{"compound": "lead hafnium titanium oxide Pb2HfTiO6", "space_group": "P4mm, no. 99", "method": "PBEsol+U", "volume per atom [Å3/atom]": 13.4}